Computed values

Q: What does MACE-MPA-0 (machine-learned potential) give for GaSb₂ in Pa3̄, cubic?
A: The V/N is 26.2 A^3/atom.

Q: What does PET-MAD-S 1.6 (machine-learned potential) give for HfTeF₂ in P4/mmm, tetragonal ((001) plane strained biaxially by -1%)?
A: The V/N is 23.5 A^3/atom.

Task: estimate the PBEsol result for BaB₂S₄ in Cc, monoclinic (biaxially strained by +2.4% in the (100) plane, cell otherwise fixed).
Answer: m_e* 1.10 m_e

Q: What does LDA give for SnSeTe in P3m1, trigonal (-1.5% uniaxial deformation along [11̄00])?
A: The V/N is 26.4 A^3/atom.

Task: estimate the PBEsol result for bismuth scandate (BiScO₃) in R3m, rhombohedral.
Answer: unit-cell edge length a 5.815 Å, length of lattice vector c 7.404 Å, theoretical density 6.937 g/cc and average nearest-neighbour interatomic distance 2.048 Å

Q: What does CHGNet 0.3.0 (machine-learned potential) give for ScBN₂ in Cm, monoclinic?
A: The V/N is 9.8 A^3/atom.

Task: estimate the r2SCAN result for ordered Sn₀.₅Ge₀.₁₂₅Si₀.₃₇₅ in Pmm2, orthorhombic ((010) plane strained biaxially by +2.4%).
Answer: unit-cell edge length a 4.344 Å, lattice constant b 4.226 Å, length of lattice vector c 12.39 Å, theoretical density 4.611 g/cc, average nearest-neighbour interatomic distance 2.601 Å and minimum first-shell coordination distance d_min of Sn 2.619 Å

Q: What does r2SCAN+D3(BJ) give for Pt3TeSe5 in P3m1 (+1.6% biaxial strain in the (0001) plane)?
A: The unit-cell edge length a is 3.850 Å, the length of lattice vector c is 14.99 Å, the theoretical density is 9.556 g/cc, the average nearest-neighbour interatomic distance is 2.558 Å, the minimum first-shell coordination distance d_min of Pt is 2.541 Å and the maximum first-shell bond length around platinum is 2.629 Å.

Q: What does r2SCAN give for ReMoTe₄ in P6̄m2, hexagonal (remark: doubtful: it includes the strain energy of another functional's geometry)?
A: The enthalpy of formation is -0.05 eV/atom.

Q: What does PET-OMat-S (machine-learned potential) give for MoNi in P4/mmm, tetragonal?
A: The bulk modulus K is 229 GPa.

Q: What does HSE06 give for a two-dimensional structure of SnHfS₄?
A: The CBM depth below vacuum is 6.07 eV.

Task: estimate the PBEsol result for ilmenite-type manganese metastannate ((0001) plane strained biaxially by -3%).
Answer: highest spin magnetic moment among all atomic sites 3.964 Bohr magnetons, strain energy 20.17 meV per atom and mean biaxial stress (tension positive) -9.094 GPa